Simulation summary

Q: What does r²SCAN molecular dynamics give for the recoil ejection of SiCl3 from the surface of initially clean asymmetric-dimer Si(100)-p(2×2) with Cl added to a coverage of 10.2 × 10¹⁴ atoms/cm² (single trajectory, recoil energy 3.347 eV, whole SiCl₃ group kicked along the outward surface normal, 1 Si–Si bond to the surface, group's Si atom 1.03 Å below the topmost atom, 1.18 nm² cell, 0 K)?
A: The largest displacement in the slab (as the SiCl3 comes clear) is 0.33 Å.

Task: estimate the r²SCAN molecular dynamics result for the recoil ejection of GeH2 from the surface of Si₀.₅Ge₀.₅(100)(2×1) with one H at each end of every dimer, after taking up 1.6 × 10¹⁴ HF/cm² (kick along the outward normal to the group GeH2 as a whole, which has 1 Ge-Ge and 1 Ge-Si bonds to the surface and whose Ge lies 1.34 Å below the highest atom, 1.22 nm² cell at 0 K, one trajectory after a recoil of 5.498 eV).
Answer: largest displacement in the slab (as the GeH2 comes clear) 0.51 Å